Computed values

Within r2SCAN with spin-orbit coupling, BiTeI (space group P3m1) is found to have a spin splitting at the valence edge in r2SCAN of 213 meV, a spin splitting at the conduction edge in r2SCAN of 291 meV, a linear coefficient of the conduction edge's spin splitting in r2SCAN of 3.15 eV Å, a share of Rashba's pattern in the conduction edge's spins in r2SCAN of 100 % and a share of the conduction edge's spins on one axis in r2SCAN of 50 %.

Within r2SCAN with spin-orbit coupling, high-pressure orthorhombic FeP4 is found to have a spin splitting at the valence edge in r2SCAN of 25 meV, a spin splitting at the conduction edge in r2SCAN of 21 meV and a valley splitting of the valence edge in r2SCAN of 25 meV.

Cs6MgS4 (space group P63mc) was studied in r2SCAN with spin-orbit coupling, where its spin splitting at the valence edge in r2SCAN equals 0.000 meV, its linear coefficient of the valence edge's spin splitting in r2SCAN equals 0.03 eV Å, its share of Rashba's pattern in the valence edge's spins in r2SCAN equals 0.00 %, its spin splitting at the conduction edge in r2SCAN equals 0.000 meV and its linear coefficient of the conduction edge's spin splitting in r2SCAN equals 0.01 eV Å.

AuScS2 (space group R-3m) was studied in r2SCAN with spin-orbit coupling, where its spin splitting at the valence edge in r2SCAN equals 0.000 meV, its linear coefficient of the valence edge's spin splitting in r2SCAN equals 0.00 eV Å, its share of Rashba's pattern in the valence edge's spins in r2SCAN equals 0.00 %, its spin splitting at the conduction edge in r2SCAN equals 0.000 meV and its linear coefficient of the conduction edge's spin splitting in r2SCAN equals 0.00 eV Å.